crystal, case, functional, net intrinsic atomic orbital charge of the outer-sphere water molecules [e]
[Cr(C2H4O7P2)(H2O)4]- (solvent: water), "octahedral, quartet, ligand bound by 2 phosphoryl O, protonated at alcohol O; ligand, in any protonation state: 1-hydroxyethane-1,1-diphosphonate", ωB97M-V/SMD//B3LYP-D4 with 12 explicit outer waters, -0.12
aqueous [In(C5H7O2)2(H2O)2]⁺ ion, "octahedral, singlet, ligand bound by 4 carbonyl O; ligand, in any protonation state: acetylacetonate", ωB97M-V/SMD//B3LYP-D4 with 12 explicit outer waters, 0.20